First-principles data

Crystal & Symmetry & Case & Functional & Remark & Magnetic moment [μB per atom] \\
\hline
orthorhombic Ca$_{2}$MnO$_{4}$ (dicalcium manganate) & Pbam, orthorhombic & (010) surface plane, 9.2 Å thick & PBEsol & - & 0.4 \\
monoclinic Co8 Ir4 Ni1 Pt1 & C2, monoclinic & - & r2SCAN & - & 1.5 \\
rutile VO2 & P42/mnm & (100) surface, 4.5 Å film & r2SCAN & - & 0.3 \\
monoclinic Co6 Ni1 Pt2 & C2/m, monoclinic & - & vdW-DF2 & - & 1.2 \\
tetragonal ordered Ta$_{0.5}$Nb$_{0.5}$NiSi$_{2}$ & P4mm, tetragonal & - & HSE06 & - & 0.2 \\
tetragonal Co4 Ga3 Zn1(110) surface & P4/mmm, tetragonal & 6.0 Å thick & HSE06 & - & 0.8 \\
orthorhombic Ca1 Mn1 O1 S1(100) surface & Cmc2$_{1}$, orthorhombic & 7.5 Å thick & r2SCAN & not the ground state & 1.2 \\
BaVS$_{3}$ (barium vanadium sulfide) & - & (110) surface slab, slab thickness of about 11 Å & SOGGA & - & 0.1 \\